DFT results

r2SCAN+rVV10 predicts that charge-compensated Sm-doped tetragonal Hf0.5Zr0.5O2 (P42/nmc) with Sm on 18.8% of cation sites and vacancies on 4.69% of O sites (fully relaxed, single Hf13Zr13Sm6O61 SQS) (remark: the tetragonal cell is distorted, and is tetragonal only on average; nearer to cubic than to tetragonal) has a mean Born effective charge of Sm of 4.08 e, a mean Born effective charge of Hf of 5.25 e, a mean Born effective charge of Zr of 5.36 e and a mean Born effective charge of O of -2.66 e.